Calculated properties

Q: What does ωB97M-V//ωB97X-D3(BJ) give for the gas-phase dissociation IrCp(CO)(NMe3) → IrCp(NMe3) + CO (remark: not checked against measurements; far from the other functionals)?
A: The BDE(0 K) is 2.71 eV.